Computed values

B3LYP-D4/C-PCM with no outer waters run on [Sb(HO₂)₂(OH)₄]⁻(aq), octahedral, singlet, ligand bound by 2 O, protonated at O ×2; ligand, in any protonation state: peroxide finished: largest harmonic wavenumber = 3780 cm-1
B3LYP-D4/C-PCM with no outer waters run on [CrO₂F₃(OH)]²⁻ in aqueous solution, six-coordinate, distorted octahedral, singlet spin state finished: largest harmonic wavenumber = 3718 cm-1
B3LYP-D4/C-PCM with no outer waters run on [Cu(C₅H₈NO₂)(H₂O)] (solvent: water), distorted T-shaped, singlet, ligand bound by 1 amine N and 1 carboxyl O; ligand, in any protonation state: L-prolinate finished: largest harmonic wavenumber = 3815 cm-1
B3LYP-D4/C-PCM with no outer waters run on aqueous [Sn(H2PO4)(OH)3(H2O)2], octahedral, singlet, ligand bound by 1 phosphoryl O, protonated at phosphoryl O ×2; ligand, in any protonation state: phosphate finished: largest harmonic wavenumber = 3794 cm-1
B3LYP-D4/C-PCM with no outer waters run on [Ti(NH₂O)(OH)₃(H₂O)] (solvent: water), roughly octahedral, singlet, ligand bound by 1 O on N and 1 amine N; ligand, in any protonation state: hydroxylamine finished: largest harmonic wavenumber = 3842 cm-1
B3LYP-D4/C-PCM with no outer waters run on CHO₂⁻(aq), singlet; ligand, in any protonation state: formate finished: largest harmonic wavenumber = 2877 cm-1
B3LYP-D4/C-PCM with no outer waters run on Ni(C₂H₈N₂)₂(H₂O)₂²⁺ (aq), octahedral, triplet, ligand bound by 4 amine N; ligand, in any protonation state: ethylenediamine finished: largest harmonic wavenumber = 3831 cm-1
B3LYP-D4/C-PCM with no outer waters run on [Cr(C₃H₄N₂)(H₂O)₅]³⁺(aq), octahedral, quartet, ligand bound by 1 ring N, protonated at ring N; ligand, in any protonation state: pyrazole finished: largest harmonic wavenumber = 3787 cm-1
B3LYP-D4/C-PCM with no outer waters run on [Cu(NH₂OH)₂(H₂O)]⁺ in aqueous solution, T-shaped, singlet, ligand bound by 2 amine N, protonated at O on N ×2; ligand, in any protonation state: hydroxylamine finished: largest harmonic wavenumber = 3842 cm-1
B3LYP-D4/C-PCM with no outer waters run on [Hf(C₃H₂O₄)(OH)₃(H₂O)]⁻(aq), distorted octahedral, singlet, ligand bound by 2 carboxyl O; ligand, in any protonation state: malonate finished: largest harmonic wavenumber = 3848 cm-1
B3LYP-D4/C-PCM with no outer waters run on [CrO₄]²⁻ in aqueous solution, tetrahedral geometry, singlet state finished: largest harmonic wavenumber = 898 cm-1
B3LYP-D4/C-PCM with no outer waters run on aqueous [Sb(OH)5(H2O)], octahedral, singlet finished: largest harmonic wavenumber = 3781 cm-1